Calculated properties

r2SCAN run on zinc-blende GaAs (F-43m), interstitial chromium, charge +1, 5 unpaired electrons finished: d(Cr–As) for the 4 closest As atoms = 2.55 Å, radial force constant kr between Cr and each of its 4 nearest As neighbours = 4.1 eV/Å², d(Cr–Ga) for the 6 closest Ga atoms = 2.89 Å, radial force constant kr between Cr and each of its 6 nearest Ga neighbours = 1.1 eV/Å²
rev-vdW-DF2 on r2SCAN+rVV10 geometries run on amorphous ZrSiO4, reaction Si-O + H2 → Si-H + H-O of one molecule with one Si-O bond, mean over 3 typical bonds (remark: barely checked against measurements; a learned potential made the glass; probably about 0.2 eV too low, to judge by coupled cluster on molecules; the search is unsure in glasses with a metal; at some sites the attacked bond doesn't fully break) finished: saddle-point energy (isolated molecule + pristine glass taken as zero) = 2.37 eV
HSE06 run on a Ge vacancy near the interface of SiO2 on Si0.5Ge0.5(001) strained to Si, 9.0 Å into the Si0.5Ge0.5 from interface 2, at a site bonded to 2 Ge + 2 Si (remark: one site in one model; one charge is only metastable; the defect moves or rebonds away from this site; this method missed its lab check; includes rebonding) finished: Franck–Condon (vertical) charge transition level, -4 → -3, above the Si₀.₅Ge₀.₅ valence band edge = 1.09 eV, ionic relaxation energy in charge state -3 after a vertical transition from charge state -4 = 0.18 eV, mass-weighted displacement ΔQ between charge states -3 and -4 = 5.2 amu^½ Å
transition-state theory on ωB97M-V//r2SCAN+rVV10 run on amorphous HfF4, ligand transfer F* + HCOOH → HCOO* + HF, which hands HCOO to a top Hf atom (originally bonded to 6 F), 1.39 nm² cell (remark: r2SCAN+rVV10 missed its lab check on barriers; a lower path may exist; one site of one small amorphous model) finished: log10(rate/s⁻¹) per free site, from the gas at 1 Torr and 350 °C = -2.3, log10 of the rate constant (s⁻¹) from the adsorbed state at 150 °C = -9.3, log10 of the rate constant (s⁻¹) from the adsorbed state at 250 °C = -5.1, log10 of the rate constant (s⁻¹) from the adsorbed state at 350 °C = -2.2
HSE06 run on diamond cubic Si (Fd-3m), N on Si's site next to Sn on Si's site, net spin 0 μB at charge +1 and 1 μB at charge 0 (remark: such values missed their lab check) finished: emission linewidth at 0 K for electron capture by the +1 charge state = 0.05 eV, PL band width W(0 K) for hole capture by the 0 state = 0.20 eV
rev-vdW-DF2//r2SCAN+rVV10 run on rearranged bare monoclinic ZrO₂(001) after adsorption of 8.4 HBr/nm², removal of one surface atom as ZrBr4(g), 1.07 nm² cell (remark: not checked against measurements; a rebuilt layer, which a real surface needn't reach; an upper bound) finished: removal energy of the most easily removed site found, with surface species providing any ligands = 2.63 eV
r2SCAN run on amorphous In-Ga-Zn oxide (In:Ga:Zn = 4:2:3), In atom (with a share of the trapped electrons; neighbours O at 2.10, 2.13, 2.16 and 2.24 Å; nearest metal In at 2.83 Å; 2.65 Å from the defect) at interstitial H (charge -1; as a hydroxyl; nearest metals Zn at 2.4 Å, In at 2.7 Å, In at 2.8 Å, In at 2.8 Å and Ga at 3.4 Å) (remark: not checked against measurements; a learned potential made the glass; it may ionize in a larger cell; metals trap two of the electrons, and in HSE06 such forms are almost never as stable as charge +1; includes a lasting rearrangement of the glass; without the cell's charged background, about 0.2 eV higher per unit of positive charge; with the core hole its sign may differ) finished: initial-state In 1s core-level binding energy shift relative to the In average in the defect-free film = 0.36 eV, initial-state indium 1s core-electron binding energy minus that of the same atom without the defect = 0.56 eV
r2SCAN+rVV10//rev-vdW-DF2 run on CH₃N(CH₃)CH₂C(CH₃)O/Ni₂Al₃(10-11) (Al-terminated) (remark: the same calculation in rev-vdW-DF2 missed its lab check on binding energies) finished: harmonic Gibbs free energy of adsorption at 10 Pa and 200 °C = -1.72 eV, harmonic Gibbs free energy of adsorption at 10 Pa and 300 °C = -1.39 eV, harmonic Gibbs free energy of adsorption at 10 Pa and 400 °C = -1.06 eV
G0W0@ωB97X-D3(BJ)//ωB97X-D3(BJ) run on gaseous HfCl4(thf), name: tetrachloro(tetrahydrofuran)hafnium (remark: not checked against measurements) finished: binding energy of occupied level 19 counted down from the HOMO, degenerate levels counted once = 20.9 eV, binding energy of occupied level 20 counted down from the HOMO, degenerate levels counted once = 24.0 eV, binding energy of occupied level 21 counted down from the HOMO, degenerate levels counted once = 24.3 eV, binding energy of occupied level 22 counted down from the HOMO, degenerate levels counted once = 24.5 eV, binding energy of occupied level 23 counted down from the HOMO, degenerate levels counted once = 24.8 eV, binding energy of occupied level 24 counted down from the HOMO, degenerate levels counted once = 26.2 eV
PBEsol run on Co (P63/mmc), in shear on (10-10) along [-12-10], other stresses relaxed finished: G (small strain) = 113 GPa
r2SCAN+rVV10//rev-vdW-DF2 run on the reaction AlClI* → AlCl* + I* on Al/Cu-terminated η2-CuAl(001) (axes b < c < a) (remark: the same calculation in rev-vdW-DF2 missed its lab check) finished: Ea from the adsorbed reactant = 0.42 eV
r2SCAN+rVV10 on r2SCAN geometries run on an extra Rh atom in hydrogenated amorphous silicon, with 10% H, charge -1, Fermi level at mid-gap, mean over cells' lowest sites (remark: not checked against measurements; a learned potential made the glass; the glass settled further in some cells) finished: solution energy relative to bulk Rh = -1.57 eV, dissolution energy with respect to a free Rh atom = -7.36 eV